Simulation summary

RhRb3Cl2F4 [C2/m, #12] was studied in PBEsol (remark: doubtful: the cell and its end members may not have kept one structure), where its alloy formation enthalpy from the P-3m1 parent compounds Rb3RhCl6 and Rb3RhF6 equals 6.051 meV per atom.